At the r2SCAN meta-GGA level, Cs2CuC2O6 [C2/m] shows a net magnetic moment μ of 0.0 Bohr magnetons per atom. According to r2SCAN meta-GGA, Pt3Co [P4/mmm] has a reflectance at 450 nm of 67 %, a reflectance at 550 nm of 71 %, a reflectance at 633 nm of 71 % and a reflectance at 650 nm of 72 %.